Si₂CN₄ (space group Aea2) / HSE06@PBE / calculated smallest direct gap 5.811 eV
Cu₅CoSn₂ (space group Pmm2), at 10 GPa / GGA-PBE / lattice constant a 4.242 Å / lattice constant b 5.269 Å / lattice constant c 4.737 Å / density 9.632 g/cm³ / mean distance to the nearest neighbour 2.565 Å / shortest distance from Cu to its first shell of neighbours 2.541 Å
Ni₂Cu₃Al (space group Pm), +1.2% biaxial strain in the (001) plane / GGA-PBE / volume 12.2 Å³ per atom
ScCu2GaO4 (space group P-3m1), -3% biaxial strain in the (0001) plane / GGA-PBEsol / volume 11.3 Å³ per atom